Calculated properties

According to r2SCAN, a (11-1)-oriented surface of BaMoO3(SeO3) in P21/c, no. 14 (top layer O, then BaOSe and O, from the bulk band edges) has an E_vac − E_CBM of 3.1 eV.